Q: What does PBEsol+D3 give for ordered Mg₂SeI₁.₅Br₀.₅ [Cm, No. 8]?
A: The calculated smallest direct gap is 2.516 eV.

Q: What does B1WC give for Ba3ZnSe4 [R-3c]?
A: The calculated smallest direct gap is 2.780 eV and the median energy of the optical transitions is 6.529 eV.